DFT results

crystal; space group; case; method; remark; result
monoclinic ZrO2; P21/c; Co migration by the interstitial mechanism, path: the lowest for long-range travel within one plane, charge +3; r²SCAN; "a change of spin could lower the barrier; a rival form or path lies close; the supercell may bias an open shell's anisotropy; not checked against measurements"; "slope of the migration barrier with tensile biaxial strain in the (001) plane 22 meV/%; slope of the migration barrier with tensile strain under uniaxial stress along [100] -74 meV/%"
α-quartz GeO2; P3_121; Fe hopping between interstitial positions, path: the lowest for long-range travel along one line, charge +2; r²SCAN; "a rival form or path lies close; the supercell may bias an open shell's anisotropy; not checked against measurements"; "slope of the migration barrier with tensile biaxial strain in the (001) plane -40 meV/%; slope of the migration barrier with tensile strain under uniaxial stress along [100] (minimum over orientations) -34 meV/%; slope of the migration barrier with tensile strain under uniaxial stress along [100] (maximum over orientations) 22 meV/%"